DFT results

* Hg3MnTe4 [P-43m]: r2SCAN heat of formation -0.29 eV atom⁻¹
* Cs2CaCoO4 [P21/m]: r2SCAN+U heat of formation -1.85 eV atom⁻¹
* AlSeCl$_{7}$ [R3m]: r2SCAN+D4 heat of formation -1.07 eV atom⁻¹
* TlSbSe2 [Amm2]: r2SCAN+rVV10 heat of formation -0.34 eV atom⁻¹